DFT results

At the r2SCAN ΔSCF on r2SCAN+rVV10 geometries level, a Si atom (bonded to 3 Cl and Si) of intact adsorbed Si2Cl6 on a-HfO₂ with OH coverage of 6.7 nm⁻² (coverage 0.84 per nm²) (remark: not checked against measurements; one small patch, and a learned potential made the glass; at best metastable, as a reacted form is lower) shows a core-level Si 2p3/2 binding-energy shift (relative to Si bonded to 3 Cl and Si in gaseous Si2Cl6) of -2.70 eV, an initial-state part of the Si 2p3/2 shift (relative to Si bonded to 3 Cl and Si in gaseous Si2Cl6) of -1.78 eV and a final-state (screening) part of the Si 2p3/2 shift (relative to Si bonded to 3 Cl and Si in gaseous Si2Cl6) of -0.92 eV.

At the PBEsol ΔSCF on r2SCAN+rVV10 geometries level, a Si atom (in a molecule with no bond to the surface; bonded to 3 O and C) of intact adsorbed (3-aminopropyl)triethoxysilane on β-Si₃N₄(0001) slab terminated by 6.0 NH₂ and 6.0 NH per square nanometer of surface (coverage 0.67 per nm²) (remark: not checked against measurements) shows a core-level Si 2p3/2 binding-energy shift (relative to Si bonded to 3 O and C in gaseous APTES) of -0.61 eV.

According to r2SCAN ΔSCF on r2SCAN+rVV10 geometries, a Si atom (in Cl5Si2; bonded to 3 Cl and Si) of reacted Si2Cl6 (split into Cl5Si2 (on Cu) and Cl (on Cu)) on bare Cu(100) (coverage 0.99 per nm²) (remark: not checked against measurements; other products may be lower) has a core-level Si 2p3/2 binding-energy shift (relative to Si bonded to 3 Cl and Si in gaseous Si2Cl6, after adding the adsorbate-free surface's work function) of -2.34 eV, an initial-state part of the Si 2p3/2 shift (relative to Si bonded to 3 Cl and Si in gaseous Si2Cl6, after adding the adsorbate-free surface's work function) of -0.09 eV and a final-state (screening) part of the Si 2p3/2 shift (relative to Si bonded to 3 Cl and Si in gaseous Si2Cl6, after adding the adsorbate-free surface's work function) of -2.25 eV.

At the PBEsol ΔSCF on r2SCAN+rVV10 geometries level, a Si atom (in H2ISi; bonded to 2 H and I, and to O of the surface) of reacted SiH2I2 (split into H2ISi (on O) and I (on Ti)) on hydroxylated anatase TiO2(001), with 4.7 terminal OH per nm² (coverage 0.78 per nm²) (remark: not checked against measurements; the real surface's full reconstruction is left out; other products may be lower) shows a core-level Si 2p3/2 binding-energy shift (relative to Si bonded to 2 H and 2 I in gaseous SiH2I2) of -1.35 eV.